DFT results

indium aluminum antimonide (In5AlSb6) (Cm)
functional: r2SCAN
length of lattice vector a: 19.97 Å
b-axis lattice constant: 4.593 Å
unit-cell parameter c: 9.189 Å
D_calc: 5.391 g/cc
mean distance to the closest neighbouring atom: 2.782 Å
cell angle beta (conventional cell): 103.3 °